Computed values

formula, space group, system, method, remark, result
Hf2SSeTe2, "Cm, No. 8", "neutral missing Se atom (site 1 of 2), 24-atom cell", r2SCAN+D3(BJ)-ATM, -, density of states within about 0.4 eV of the Fermi level 0.292 states/eV per atom
SnS2, -, "neutral missing Sn atom in a sheet, 36-atom cell", GGA-PBEsol, -, computed widest gap near the Fermi level 0.896 eV; computed gap between filled and empty levels 0.896 eV
2H-WSSe, -, "two-dimensional crystal, 2 layers", PBE+D3(BJ), doubtful, ionization potential 4.31 eV
MnBi2Se2Te2, "R-3m, No. 166", "two-dimensional crystal, 1 layer", GGA-PBE, -, electron affinity 4.54 eV